Simulation summary

Within harmonic transition-state theory on RPBE//rev-vdW-DF2, the reaction MoH2Cp2* + H* → MoH2(Cp)* + CpH* on Mo(110) (remark: the saddle is only one stage's, and another may be higher; the barrier may be far too high, as the path may not begin at the reactant's lowest pose; DFT didn't follow the whole path) is found to have a log10(k_rev/s⁻¹) at 300 °C, per site at unit coverages of 5.1.